DFT results

- non-crystalline SiO2 with 4.1 surface OH groups per square nanometer, reaction O-H* + AlEt3 → O-AlEt2* + C2H6 (AlEt3 = triethylaluminium), cell footprint 1.45 nm², gas pressure set to 10 Pa: transition-state theory on optB88-vdW//r²SCAN+rVV10 (remark: not checked against measurements; one patch of a glass that a learned potential made; the slab has a lower form) lg(k_des/s⁻¹) for gaseous product desorption, T = 250 °C 12.7
- non-crystalline Al2O3 with 7.2 surface OH groups per square nanometer, reaction O-H* + MoOCl4 → O-MoOCl3* + HCl at a full inhibitor layer of acetic acid (bound by AcOH + OH* → C2H3O2* + H2O; 5.4 per nm²), cell footprint 1.11 nm², gas pressure set to 10 Pa: transition-state theory on r²SCAN+rVV10 (remark: not checked against measurements; one patch of a glass that a learned potential made; the reference layer relaxed to a lower form; the slab has a lower form; with estimated vibrations) lg(k_des/s⁻¹) for gaseous product desorption, T = 400 °C 12.5, log10 of the reactive sticking coefficient at 400 °C -19.7
- hydroxylated (-111) surface of monoclinic ZrO2, with 4.5 bridging OH groups per nm², reaction C6H11O* + H* → C6H12O at a full inhibitor layer of 3-hexyne (bound by hexyne + H* → C6H11*; 3.0 per nm²), 1.33 nm² surface unit cell: transition-state theory on r²SCAN+rVV10 (remark: this method missed its lab check on layers' densities and losses) lg(k_des/s⁻¹) for gaseous product desorption, T = 250 °C 7.8